With r2SCAN+rVV10, we obtain for Bi₂LaO₆Sc [P2₁, #4] a mass density of 7.85 g/cm3, a ΔE vs. competing phases of 36 meV/atom and an E_coh of 5.65 eV/atom.
Calculations on CoCr₂CuTe₆ [I4₁/amd, #141] with r2SCAN+rVV10 yield a mass density of 6.78 g/cm3, a ΔE vs. competing phases of 47 meV/atom, an E_coh of 3.45 eV/atom and a DOS at the Fermi level of 0.36 per eV per atom.
With HSE06 hybrid DFT, we obtain for Cu₄O₅Pd [P4₂/m, #84] a maximum local magnetic moment of 0.71 μB, a J_s of 0.00 T and a ferromagnetic stabilization energy relative to the lowest competing magnetic order of -14 meV per magnetic atom.
With r2SCAN+rVV10, we obtain for BiNbSn₂ [P-1, #2] a ΔE_f of -0.07 eV/atom.
As measured, BiFeO3 (R3c) has an ordered moment of 3.75 μB (for Fe) and a saturation magnetisation of 0.03213 T (298 K, weak ferromagnetism of thin film, fields up to 10 kOe, VSM). With HSE06 hybrid DFT, we obtain for BiFeO3 [Pm] a maximum local magnetic moment of 3.78 μB, a J_s of 0.00 T and a ferromagnetic stabilization energy relative to the lowest competing magnetic order of -131 meV per magnetic atom.
With r2SCAN meta-GGA, we obtain for Al₂₄MnTi₇ [P4/mmm, #123] a volume per atom of 15.5 A^3/atom.
Calculations on B₆CoTi₂ [Pmma, #51] with r2SCAN meta-GGA yield a mass density of 4.93 g/cm3, a ΔE vs. competing phases of 101 meV/atom, an E_coh of 6.40 eV/atom and a DOS at the Fermi level of 0.35 per eV per atom.
Calculations on B₃NiTi₂ [Cmcm, #63] with r2SCAN meta-GGA yield a modulus of rigidity (G) of 192 GPa and a modulus of elasticity of 455 GPa.